Simulation summary

Task: estimate the DFT-PBEsol result for FrKI2 (space group R-3m).
Answer: θ_D^el 97.31 K

Q: What does DFT-PBEsol give for CaYAgS3 (space group C2/m)?
A: The θ_D^el is 319.2 K.